DFT results

hybrid DFT (HSE06) run on InRuSr2O6 in Fm-3m, cubic (remark: not the ground state) finished: mh* (harmonic average over directions) = 1.800 mₑ, highest spin moment of any atom = 1.841 μB
DFT-PBEsol run on ZnHgCd2S4 in Cm, monoclinic finished: mh* (harmonic average over directions) = 0.239 mₑ, Voigt–Reuss–Hill shear modulus = 19.97 GPa, VRH Young's modulus = 54.29 GPa, VRH Poisson's ratio = 0.359, longitudinal sound speed in the polycrystalline material = 4.068 km s⁻¹
DFT-PBEsol run on Cu2Na3KAs2 in Pm, monoclinic finished: mh* (harmonic average over directions) = 0.906 mₑ, Voigt–Reuss–Hill shear modulus = 14.88 GPa, VRH Young's modulus = 38.23 GPa, maximum zone-centre phonon frequency ω_max of the modelled cell = 293.6 cm⁻¹, alloy formation enthalpy from the Cmcm parent compounds Na2CuAs and K2CuAs = 20.45 meV/atom, VRH Poisson's ratio = 0.285
mBJ run on Be2TeO in Cmmm, orthorhombic finished: mh* (harmonic average over directions) = 0.354 mₑ, optical transition energy (median) = 6.479 eV
DFT (r2SCAN) run on ZnCdMg2O4 in P4mm, tetragonal finished: mh* (harmonic average over directions) = 0.681 mₑ
TASK run on TiGe2O6 in P-31m, trigonal finished: mh* (harmonic average over directions) = 1.143 mₑ
OFR2 run on WPbCa2O6 in C2/m, monoclinic finished: mh* (harmonic average over directions) = 0.557 mₑ
rSCAN run on LaLiNaCsI6 in R3, rhombohedral (remark: doubtful) finished: mh* (harmonic average over directions) = 1.546 mₑ
DFT (LDA) run on Sc3Cd3P3SeS2 in Cm, monoclinic (remark: doubtful) finished: mh* (harmonic average over directions) = 1.691 mₑ
BEEF-vdW run on CdLiPSe4 in I-4, tetragonal finished: mh* (harmonic average over directions) = 0.876 mₑ
DFT (r2SCAN) run on BiAuTe2 in R-3m (remark: doubtful) finished: mh* (harmonic average over directions) = 0.582 mₑ
r2SCAN+D4+SOC run on Sr4CdHgAs4 in Cm finished: mh* (harmonic average over directions) = 0.232 mₑ